[rev-vdW-DF2] reaction Ni(CO)4* → Ni(CO)3* + CO* on Ni-terminated δ-Ni2Si(100) (axes b < a < c) precovered with 13.4 Si per nm², slab cell with a surface area of 1.05 nm²: Ni-C bond length in the transition state (breaking bond) = 2.62 Å, absolute value of the transition-state imaginary frequency, frozen slab = 20 cm-1, net Bader charge on the adsorbate in the activated complex = -2.08 e, ZPVE correction to the forward barrier height = -0.02 eV